cobalt hafnium silicide Co2HfSi2 (I4/mmm), Ga substitutional on Si (Ga_Si), site fraction 1/10 | MACE-MPA-0 (machine-learned potential) | energy of substitution: 1.20 eV
titanium nickel germanide TiNiGe2 (P4/nmm), (101) surface, t_film = 10.1 Å | r²SCAN | surface energy σ: 1.60 J/m2
Zr3AlC2 MAX phase (P63/mmc), Ca substituting for Zr (6-fold site), 1 in 18 | PET-MAD-S 1.6 (machine-learned potential) | energy of substitution: 3.27 eV
lanthanum copper iridium germanide LaCuIrGe2 (I-4m2), Rh substitutional on Ir (Rh_Ir), site fraction 1/5 | r2SCAN+rVV10 | energy of substitution: -0.37 eV
intermetallic Ni3AgAl4 (P4/mmm), (110) surface, t_film = 8.1 Å | GGA-PBEsol | surface energy σ: 1.61 J/m2
zirconium lead arsenide Zr5Pb3As (P63/mcm), Zn substitutional on As (Zn_As), site fraction 1/4 | r²SCAN | unit-cell parameter a: 8.765 Å | unit-cell edge length c: 6.004 Å | average distance from the impurity site to the 8 nearest atoms: 2.761 Å | volumetric strain based on volume per atom: -0.321 %
Au3Cu2, (001) film, about 13 Å thick ({111} on the underlying tetragonal axes), with Pd for the outermost Au | HISS+SOC | density of states within about 0.2 eV of the Fermi energy: 0.216 states/eV per atom
intermetallic MoRu6, (001) surface slab, slab thickness ca. 12 Å, Miller indices {210} in the underlying cubic lattice, Fe substitution at the outermost Ru positions | LDA | density of states within about 0.2 eV of the Fermi energy: 1.165 states/eV per atom | spin polarisation near the Fermi level: -11.85 % | maximum local spin moment: 2.279 Bohr magnetons
CaZnAsH (R-3m) | LDA (remark: doubtful: it includes the strain energy of another functional's geometry) | ΔHf: -0.74 eV per atom
manganese titanium sulfide Mn2TiS4 (C2/m) | GGA-PBEsol | density of states within about 0.2 eV of the Fermi energy: 0.656 states/eV per atom | spin polarisation near the Fermi level: -10.03 % | maximum local spin moment: 2.404 Bohr magnetons
intermetallic MgY2Ag (P4/mmm), (110) surface, t_film = 13.0 Å | r²SCAN | average nearest-neighbor distance ⟨dNN⟩: 3.108 Å | film thickness t from the outermost nuclear positions: 10.53 Å | minimum interatomic distance: 2.994 Å
Mn2Fe10Pt2CoNi (Imm2) | r²SCAN | ρ_calc: 9.784 g/cm³ | average nearest-neighbor distance ⟨dNN⟩: 2.475 Å | unit-cell parameter a: 5.760 Å | b-axis lattice constant: 8.358 Å | unit-cell edge length c: 8.292 Å | average distance from Co to its 8 nearest neighbors: 2.457 Å
CdAt2 (R-3m), 2D form, number of layers: 4 | PET-MAD-S 1.6+D3(BJ) (machine-learned potential) | cleavage energy: 0.28 J/m2
Ba2Sr3Ca4 (C2/m) | GGA-PBEsol | density of states within about 0.2 eV of the Fermi energy: 1.342 states/eV per atom
TiCoAl (Cmcm), (001) surface, 10.0 Å film | GGA-PBEsol | work function: 4.14 eV
potassium lanthanum bismuth selenide K2LaBiSe4 (P2/m) | GGA-PBEsol (remark: doubtful) | CBM effective mass: 0.28 m_e
intermetallic MnRh2In (P4/mmm), neutral Mn on the In site (Mn_In), biaxially strained by -1% in the (001) plane, cell of 32 atoms | SOGGA11 | density of states within about 0.4 eV of the Fermi energy: 0.681 states/eV per atom | spin polarisation near the Fermi level: 63.90 % | total spin magnetic moment of the cell: 37.46 Bohr magnetons | maximum local spin moment: 3.681 Bohr magnetons
La4Po3Te (Pm-3m) | rev-vdW-DF2 | density of states within about 0.4 eV of the Fermi energy: 0.598 states/eV per atom | highest phonon frequency at q = 0 for the cell used in the calculation: 133.2 cm-1 | enthalpy of mixing ΔH_mix from the Fm-3m end members LaPo and LaTe: 5.982 meV/atom
VRuPtNi (Pmmm) | HSE | density of states within about 0.4 eV of the Fermi energy: 0.658 states/eV per atom
indium gallium antimonide InGa5Sb6 (P3m1), neutral Ga monovacancy (V_Ga) (site 5 of 5), supercell size: 36 atoms | GGA-PBEsol (remark: doubtful: the moment doesn't fit the electron count, so bands are partly filled on this k-mesh) | total spin magnetic moment of the cell: 0.556 Bohr magnetons | maximum local spin moment: 0.064 Bohr magnetons
In2Ga2As3Sb (Pmm2), Hg substituting for Ga (next to 4 As), 1 in 8 | GGA-PBEsol | energy of substitution: 0.88 eV
intermetallic IrSn2 (Fm-3m) | HSEsol | density of states within about 0.4 eV of the Fermi energy: 0.343 states/eV per atom
niobium vanadium nitride Nb3VN4 (P3m1) | HSE12+SOC | density of states within about 0.2 eV of the Fermi energy: 0.155 states/eV per atom
intermetallic TiCu2Al (P63/mmc), (10-10) surface, t_film = 7.1 Å | LDA | calculated band gap Eg: 0.00 eV